At the BEEF-vdW (Quantum ESPRESSO) level, oxygen on a monolayer of Re on Ru on Os(0001) at +7% strain shows a O adsorption energy at 1/4 ML of -3.81 eV, a O adsorption energy from 1/4 to 1/2 ML of -3.63 eV and a O adsorption energy from 1/2 to 1 ML of -3.22 eV.
According to r²SCAN (our DFT code), O* on the Ir(111)-supported Re monolayer with -3.5% applied strain has a O adsorption energy at 1/4 ML of -3.23 eV, a O adsorption energy from 1/4 to 1/2 ML of -3.15 eV, a O adsorption energy from 1/2 to 1 ML of -2.86 eV and a upright O vibration at 1/4 ML of 568 cm⁻¹.